DFT results

Task: estimate the r²SCAN result for Ca2MgBe6Al3P9 [P63].
Answer: computed band gap 1.0 eV

Task: estimate the r2SCAN+U result for Mn4 O9 W2 [Cc].
Answer: magnetic moment 0.5 μB/atom

Q: What does r²SCAN give for Al4 N5 Y1 [Pmn2$_{1}$]?
A: The density is 3.88 g/cm³, the energy above competing phases is 102 meV/atom and the cohesive energy is 5.84 eV/atom.

Task: estimate the r²SCAN result for Rb10MoAs14O2S2I2 [P1].
Answer: electronic permittivity by r2SCAN 3.82

Task: estimate the PBEsol+DMFT at 600 K with a fixed double counting, paramagnetic result for Ca2 Ni1 Si3 [Fmmm].
Answer: paramagnet's gap by DMFT 0.0 eV, mass enhancement by DMFT 1.07, electronic heat capacity coefficient γ by DMFT, per formula unit 6.3 mJ/(mol K²), largest instantaneous local moment along one axis by DMFT 0.92 μB and paramagnet's largest lasting local moment along one axis by DMFT 0.05 μB

Task: estimate the r²SCAN result for Ag1 Ga1 O2 [I-42d].
Answer: shear modulus 15 GPa and Young's modulus 43 GPa

Q: What does r²SCAN give for Al2 K1 O6 Sb1 [Cm]?
A: The magnetic moment is 0.0 μB/atom.

Q: What does derived from the RPA on the volume (on r2SCAN's orbitals) give for H3 Pd4 [Pm-3m]?
A: The density by the RPA is 10.68 g/cm³.

Q: What does r2SCAN+rVV10 give for S5 Sb2 Si1 [P-1]?
A: The computed band gap is 2.0 eV.

Q: What does r²SCAN give for Hf2 O5 Zn1 [Cc]?
A: The volume is 11 Å³/atom.

Q: What does PBEsol give for LaCo9Si4 [I4/mcm]?
A: The shear modulus is 77 GPa and the Young's modulus is 205 GPa.

Task: estimate the r2SCAN+U result for Fe8 O16 Ti3 [P-1].
Answer: formation energy -2.1 eV/atom